According to DFT-HSE06, the (0 1 0) ordered Mg₀.₅Zn₀.₅S₀.₇₅Te₀.₂₅ surface (space group Cm) (4.0 Å film) has an ionization energy of 6.84 eV. At the r2SCAN+rVV10 level, Cu₅Rh (space group P4/mmm) shows a volume of 11.8 Å³/atom. According to DFT-PBEsol, the (100) surface of Au3Ag2In2 (space group C2/m) (9.2 Å film) has a calculated band gap of 0.00 eV. According to DFT-PBEsol, the (112̄0) ordered ScTe₀.₅Se₀.₅ surface (space group P6₃/mmc) (9.7 Å film) has a density of states within about 0.4 eV of the Fermi level of 0.711 states/eV per atom. According to HSE12s, Ti2Nb2In (space group C2/m) has a calculated band gap of 0.00 eV. According to HISS, the (1 0 0) AlCd₂AgSe₄ surface (space group I4̄2m) (15.0 Å film) has a calculated band gap of 2.07 eV. According to DFT-r2SCAN, Mg substituting for Zn in Y4Au3Zn (space group P4/mmm) (1 in 4) has a density of states within about 0.4 eV of the Fermi level of 0.617 states/eV per atom. According to DFT-r2SCAN, the (10-10) surface of Ni2AgIn (space group P-3m1) (5.8 Å film) has a mean distance to the nearest neighbour of 2.465 Å, a distance between the film's outermost nuclei of 4.548 Å and a shortest distance between two atoms of 2.364 Å. At the mTASK level, Ti substituting for Ga in VGaO3 (space group P63/mmc) (1 in 8) shows a net spin moment of the cell of 17 μB and a largest spin moment on one atom of 2.142 μB. According to MACE-MPA-0 (machine-learned potential), NiAg2CuIr3 (space group Cm) has a formation energy of 0.36 eV/atom. At the SOGGA11 level, Au₇Rh (space group Fm3̄m) shows a density of states within about 0.4 eV of the Fermi level of 0.602 states/eV per atom. At the r2SCAN+D3(BJ) level, P replacing Si in ordered Ge₀.₉Si₀.₁ (space group I4̄) (1 in 4) shows a calculated widest gap near the Fermi level of 0.425 eV and a calculated gap between filled and empty levels of 0.000 eV. According to DFT-PBEsol, the (0 0 1) ZrCr₂S₄ surface (space group C2/m) (10.8 Å film) has a work function of 4.49 eV. At the MACE-MPA-0 (machine-learned potential) level, wurtzite-stannite HgAg₂GeS₄ shows a formation energy of -0.23 eV/atom. At the DFT-r2SCAN level, S substituting for Br in Ba2F2BrI (space group P4mm) (1 in 4) (remark: doubtful: two programs disagree under PBEsol) shows a largest spin moment on one atom of 0.847 μB. At the SevenNet-0 (machine-learned potential) level, Zn₆RhY₂ (space group P3̄m1) shows an elastic constant C44 of 16.02 GPa, a Poisson's ratio (Hill average) of 0.443, a longitudinal speed of sound in a polycrystal of 3.722 km/s, a transverse speed of sound in a polycrystal of 1.190 km/s and an elastic Debye temperature of 153.5 K.